DFT results

## CdTe, substitutional Ta impurity at the Cd site, charge +3, atom: Te with 1 Ta at 2.64 Å and 3 Cd at 3.08 Å, 2.6 Å from the defect
HSE06 ΔSCF on r²SCAN geometries results
remark: such values missed their lab check, which had only other elements
ΔE$_{B}$(Te 3d) relative to the perfect crystal: 1.24 eV

## zinc-blende GaAs in F-43m, Ga on As's site next to Te on As's site, charge -1, atom: Te with 4 Ga at 2.64 to 2.74 Å, part of the defect
r²SCAN ΔSCF results
remark: such values missed their lab check, which had only other elements; one k-point can split like atoms by about 0.3 eV
Te 3d binding energy minus that of tellurium substituting for arsenic in charge state +1: -0.57 eV
initial-state contribution to the Te 3d core-level shift relative to substitutional Te on the As site in charge state +1: -0.56 eV
Te 3d XPS shift due to final-state effects (referenced to tellurium substituting for arsenic in the +1 charge state): -0.01 eV